crystal; space group; case; theory; ionization energy [eV]
Al2PAs; P-6m2; (11-20) surface, 9.1 Å film; MVS; 5.72
LaOAt; #129; 2D slab, layer count 2; rev-vdW-DF2; 6.08